Calculated properties

| Formula | Symmetry | Theory | Width of the hyperbolic range of photon energy [eV] | Chroma C* | Lightness L* | Redness a* | Yellowness b* | Least plasma energy over polarisations [eV] |
|---|---|---|---|---|---|---|---|---|
| Zr5Zn4 | P63/mcm | r2SCAN | 0.00 | 6 | 76.8 | 2 | 6 | 2.00 |
| Pr<sub>3</sub>RuGe<sub>2</sub> | Pnma, #62 | r2SCAN | 0.00 | 4 | 76 | 1 | 4 | 1.02 |